Formula  Symmetry  System  Functional  Result
monoclinic Ba<sub>4</sub>AuI<sub>2</sub>Br  P2/m, No. 10  -  r2SCAN+rVV10  principal EFG component V<sub>zz</sub> at the Au site -3.25 ×10²¹ V/m²; electric field gradient asymmetry η at the gold nucleus 0.95; abs(C<sub>Q</sub>) for Au 43.0 MHz; position of the highest-frequency peak in the gold NQR spectrum 24.5 MHz
TaN contact on O-terminated diamond(110)  -  -  r2SCAN  energy per unit interface area -3.77 J m-2
orthorhombic ordered CoGa<sub>0.25</sub>Al<sub>0.75</sub>  Pmmm, No. 47  -  r2SCAN  real part of the dielectric function at 633 nm 2.0
orthorhombic IrPd<sub>2</sub>Ga<sub>2</sub>  Cmmm, No. 65  -  r2SCAN  principal EFG component V<sub>zz</sub> at the Ir site 4.55 ×10²¹ V/m²; electric field gradient asymmetry η at the iridium nucleus 0.51; abs(C<sub>Q</sub>) for Ir 89.8 MHz; position of the highest-frequency peak in the iridium NQR spectrum 46.8 MHz
tetragonal Ti<sub>3</sub>Co<sub>4</sub>Sn  P4/mmm, No. 123  -  r2SCAN+SOC  MAE density 0.040 MJ/m³; magnetocrystalline energy 0.0069 meV per magnetic atom; magnetocrystalline anisotropy field μ₀H_A 0.24 T; hardness parameter κ 0.53; BH_max limit 36 kJ/m³
triclinic CuAu<sub>2</sub>PS<sub>4</sub>  P1, No. 1  -  r2SCAN  u<sub>rms</sub>(Cu) along a at 298 K 0.133 Å; r.m.s. amplitude of vibration of copper parallel to the b axis at 298 K 0.165 Å; Cu c-axis RMS displacement at 298 K 0.125 Å; u<sub>rms</sub>(Au) along a at 298 K 0.128 Å; r.m.s. amplitude of vibration of gold parallel to the b axis at 298 K 0.133 Å; Au c-axis RMS displacement at 298 K 0.135 Å
Y10Os2Br15  P-1  -  r2SCAN+rVV10  principal EFG component V<sub>zz</sub> at the Os site 39.9 ×10²¹ V/m²; electric field gradient asymmetry η at the osmium nucleus 0.69; abs(C<sub>Q</sub>) for Os 829 MHz; position of the highest-frequency peak in the osmium NQR spectrum 446 MHz
orthorhombic La<sub>3</sub>Zn<sub>3</sub>Si  Imm2, No. 44  -  r2SCAN  principal EFG component V<sub>zz</sub> at the Si site -1.74 ×10²¹ V/m²; electric field gradient asymmetry η at the silicon nucleus 0.18
monoclinic NaLi<sub>2</sub>HgF<sub>8</sub>  P2/m, No. 10  -  r2SCAN  magnitude of the Hg spin magnetic moment with spin-orbit coupling 0.57 μ_B
LaIr2Si2N  I4/mmm  193Ir Mössbauer spectrum  r2SCAN  nuclear quadrupole splitting of Ir 0.65 mm/s; principal EFG component V<sub>zz</sub> at the Ir site 4.22 ×10²¹ V/m²; electric field gradient asymmetry η at the iridium nucleus 0.00
Rb2MnH5  P4/mmm  -  r2SCAN+SOC  orbital moment per Mn atom (M ∥ c) -0.007 μ_B; orbital moment per Mn atom (M ∥ a) 0.007 μ_B
monoclinic Ca<sub>2</sub>N<sub>2</sub>S  C2/c, No. 15  -  r2SCAN  root-mean-square displacement of Ca along one axis at 298 K 0.100 Å; root-mean-square displacement of N along one axis at 298 K 0.114 Å; root-mean-square displacement of S along one axis at 298 K 0.089 Å
rhombohedral Sc<sub>4</sub>Pt<sub>2</sub>Ga  R-3m, No. 166  -  r2SCAN  principal EFG component V<sub>zz</sub> at the Pt site -1.54 ×10²¹ V/m²; electric field gradient asymmetry η at the platinum nucleus 0.00
trigonal La<sub>2</sub>Pd<sub>6</sub>Au  P-3m1, No. 164  gold-197 Mössbauer spectra  r2SCAN  nuclear quadrupole splitting of Au -2.20 mm/s; principal EFG component V<sub>zz</sub> at the Au site -20.7 ×10²¹ V/m²; electric field gradient asymmetry η at the gold nucleus 0.00
monoclinic NiRh<sub>6</sub>Ga  C2/m, No. 12  -  r2SCAN+SOC  local orbital moment on Ni with [1 0 0.48] as the spin quantisation axis 0.078 μ_B
Ba3MnTa4O15  P4/mbm  -  r2SCAN  T<sub>MF</sub> 195 K; Curie-Weiss temperature θ<sub>CW</sub> -205 K; energy span of the magnon dispersion 33 meV; maximum magnon velocity 20 km s⁻¹